Simulation summary

We ran DFT (r2SCAN) on Rh6Al2B (Fm-3m, #225) and found that its interband ε2 (3 eV) is 13 and its interband ε2 (5 eV) is 6.7. We ran DFT (r2SCAN) on BaPt2 (P6/mmm) and found that its interband ε2 (0.5 eV) is 2.0, its interband ε2 (0.75 eV) is 3.4, its interband ε2 (1 eV) is 4.8, its interband ε2 (1.25 eV) is 13, its interband ε2 (1.5 eV) is 21 and its interband ε2 (2 eV) is 19. When Cu2AgAu3 (P4/mmm, #123) is calculated with DFT (r2SCAN), the interband ε2 (3 eV) is 7.1 and the interband ε2 (5 eV) is 4.6. When L10 CoPd is calculated with DFT (r2SCAN), the interband ε2 (0.5 eV) is 34, the interband ε2 (0.75 eV) is 36, the interband ε2 (1 eV) is 35, the interband ε2 (1.25 eV) is 37, the interband ε2 (1.5 eV) is 33 and the interband ε2 (2 eV) is 20. We ran DFT (r2SCAN) on Ag6SnBi (P-6m2, #187) and found that its interband ε2 (3 eV) is 8.7 and its interband ε2 (5 eV) is 4.3. When Sc2Pd9Te (P4/mmm, #123) is calculated with DFT (r2SCAN), the interband ε2 (3 eV) is 14 and the interband ε2 (5 eV) is 7.4. When HfPd6Bi (P4/mmm, #123) is calculated with DFT (r2SCAN), the interband ε2 (0.5 eV) is 32, the interband ε2 (0.75 eV) is 32, the interband ε2 (1 eV) is 34, the interband ε2 (1.25 eV) is 33, the interband ε2 (1.5 eV) is 34 and the interband ε2 (2 eV) is 25. We ran DFT (r2SCAN) on Sr4Zn2AlSi5 (P-6m2, #187) and found that its interband ε2 (3 eV) is 17 and its interband ε2 (5 eV) is 6.7. We ran DFT (r2SCAN) on ScMgPtZn (F-43m) and found that its interband ε2 (3 eV) is 8.5 and its interband ε2 (5 eV) is 7.7. We ran DFT (r2SCAN) on SrPtAuIn2 (P4/nmm, #129) and found that its interband ε2 (3 eV) is 5.7 and its interband ε2 (5 eV) is 5.1. We ran r2SCAN+rVV10 on La8Ir3Te4S (R-3m, #166) and found that its interband ε2 (0.5 eV) is 26, its interband ε2 (0.75 eV) is 11, its interband ε2 (1 eV) is 6.4, its interband ε2 (1.25 eV) is 4.9, its interband ε2 (1.5 eV) is 4.8 and its interband ε2 (2 eV) is 4.2. We ran DFT (r2SCAN) on Mg5Cu (C2/m, #12) and found that its interband ε2 (0.5 eV) is 83, its interband ε2 (0.75 eV) is 68, its interband ε2 (1 eV) is 64, its interband ε2 (1.25 eV) is 53, its interband ε2 (1.5 eV) is 30 and its interband ε2 (2 eV) is 12.